Computed values

CuGeO3 (copper germanate) (C2/m) / rVV10 (remark: not the ground state) / incompressibility: 66 GPa [measured: CuGeO3 (orthorhombic, Pmma): bulk modulus 39.5 GPa (hydrostatic pressure medium, high-pressure X-ray diffraction)]
Si11Ge (C2) / PET-OMAD-S (machine-learned potential) / incompressibility: 73 GPa
Hg9Cd3S10Se2 (Pm) / Stillinger-Weber (force field) / incompressibility: 64 GPa
InGa4P5 (R3m) / PET-OMat-S (machine-learned potential) / incompressibility: 71 GPa
SbTeS (P-1) / PET-OMAD-S+D3(BJ) (machine-learned potential) / incompressibility: 40 GPa
TaZr2S5Te (Cm) / rVV10 / incompressibility: 34 GPa
Zn5MgSSe5 (Pm) / SevenNet-l3i5+D3(BJ) (machine-learned potential) / incompressibility: 65 GPa
SnZr6Mg (P-6m2) / PET-OMat-S (machine-learned potential) / incompressibility: 93 GPa
GaVO3 (Cmcm) / MACE-MPA-0 (machine-learned potential) (remark: not the ground state) / incompressibility: 158 GPa
V5Nb5TiTa (P2/m) / PET-OMAD-S (machine-learned potential) / incompressibility: 150 GPa
AlNaP2Se6 (C2) / MACE-MPA-0+D3(BJ) (machine-learned potential) / incompressibility: 30 GPa
ZB indium(III) phosphide / LDA / incompressibility: 71 GPa [measured: bulk modulus 71 GPa (cubic)]
Al5Fe2Ti (I4/mmm) / MACE-MPA-0 (machine-learned potential) (remark: doubtful: it relaxed to a cell whose proportions differ from the given one's by over 8%) / incompressibility: 131 GPa
Ti2HfC2N (I4mm) / SevenNet-l3i5 (machine-learned potential) / incompressibility: 237 GPa
Cu4Zr4Si3GeAs4 (I-42m) / PET-OMat-S (machine-learned potential) / incompressibility: 124 GPa
TiPtAu7 (Imm2) / SevenNet-0 (machine-learned potential) (remark: doubtful: it relaxed to a cell whose proportions differ from the given one's by over 8%) / incompressibility: 144 GPa